Computed values

r2SCAN predicts that Bi2SnCdCu2 in P-4m2, No. 115 (remark: doubtful) has a near-Fermi-level density of states (DOS, window half-width ≈ 0.4 eV) of 0.326 states/eV per atom and a mixing enthalpy with respect to F-43m CuSnBi and F-43m CuCdBi of 8.339 meV/atom.
PBEsol+DMFT predicts that a Ni2PdFe2Mn(110) slab in P4/mmm, No. 123 (5.5 Å film) has a calculated bandgap of 0.00 eV.